Calculated properties

CsAg3S8 [R-3m, rhombohedral], element: S by r²SCAN, with a core hole => mean S 2p3/2 core-level binding energy from core-hole calculations 162.61 eV, site-to-site spread in S 2p3/2 binding energy (max − min) 2.84 eV
Ag4TeSe3S4 [P1, triclinic], element: S by r²SCAN, with a core hole => mean S 2p3/2 core-level binding energy from core-hole calculations 162.32 eV, site-to-site spread in S 2p3/2 binding energy (max − min) 3.11 eV